Calculated properties

clean W(110), reaction Hf(NMe2)4 → C8H23HfN4* + H* (by C-H scission; Hf(NMe2)4 = tetrakis(dimethylamido)hafnium) at a full inhibitor layer of (dimethylamino)dimethyl(3,3,3-trifluoropropyl)silane (bound by SiMe2(C2H4CF3)(NMe2) → SiC6H13NF3* + CH3*; 1.3 per nm²), less one molecule per cell,, supercell area of 1.48 nm²
functional: rev-vdW-DF2//r2SCAN+rVV10
remark: not checked against measurements
transition-state energy (relative to the separated reactants): -2.04 eV
activation barrier (from the adsorbed state): 0.38 eV
shift of the transition-state energy by the inhibitor (inhibited less uninhibited surface, each at its best site): 1.00 eV
reaction energy (from the separated reactants to the adsorbed products): -3.23 eV